First-principles data

Task: estimate the DFT (PBEsol) result for PbIn$_2$Br$_2$I$_2$ (C2/m).
Answer: formation energy -0.75 eV atom⁻¹

Q: What does MACE-MPA-0 (machine-learned potential) give for Ga$_2$B$_2$N$_3$Sb (R3m)?
A: The formation energy is -0.05 eV atom⁻¹.